{"compound": "La2Ni2Zn", "space_group": "Immm, #71", "system": "(0 0 1) face, no spin", "method": "r2SCAN", "E_vac − EF [eV]": 2.30}